DFT results

## CsNa₂P (Fm-3m)
DFT (LDA) results
elastic constant C44: 0.68 GPa
Poisson's ratio (Hill average): 0.414

## GeS (F-43m)
DFT (LDA) results
formation energy: 0.03 eV per atom
experimental value: GeS (Pnma): formation enthalpy = -69 kJ/mol (298 K)

## Be₄Pb₃S₃Te₄ (R3m)
DFT-r2SCAN results
density: 5.611 g/cm³
mean distance to the nearest neighbour: 2.481 Å
lattice constant a: 3.877 Å
lattice constant c: 86.20 Å
mean distance from the Pb site to its first shell of neighbours: 3.070 Å

## GeMg₄N₈Sn₃ (P1)
PET-MAD-S 1.6 (machine-learned potential) results
volume: 13.4 Å³ per atom

## Tl2LiMnH6 (P-3m1)
DFT-PBEsol results
remark: doubtful
lattice constant a: 5.169 Å
lattice constant c: 5.004 Å

## Fe₅Ir (Cmmm), under 5 GPa
DFT-r2SCAN results
density of states within about 0.2 eV of the Fermi level: 0.487 states/eV per atom
spin polarisation near the Fermi level: -32.50 %
largest spin moment on one atom: 2.825 μB

## RuSi₂V₅ (P-4m2)
RPA@r²SCAN results
formation energy: -0.54 eV per atom

## Pb5SnS3Te3 (P3m1), +1.2% uniaxial strain along [0001]
PET-OMAD-S (machine-learned potential) results
volume: 29.1 Å³ per atom

## Ag₂LiMg₃ (P4/mmm)
DFT-r2SCAN results
density: 4.450 g/cm³
mean distance to the nearest neighbour: 2.865 Å
lattice constant a: 3.366 Å
lattice constant c: 9.733 Å
mean distance from the Li site to its 8 nearest neighbours: 2.923 Å

## Mg₂PbS₃ (P-3m1)
MACE-MPA-0 (machine-learned potential) results
remark: without LO-TO splitting
highest zone-center phonon: 347 cm⁻¹

## Co7Sn (Fm-3m)
LAK results
remark: doubtful
density of states within about 0.2 eV of the Fermi level: 0.665 states/eV per atom

## Al₄CoPtRh₂ (R-3m)
HISS results
density of states within about 0.2 eV of the Fermi level: 0.133 states/eV per atom
spin polarisation near the Fermi level: 27.51 %
largest spin moment on one atom: 1.684 μB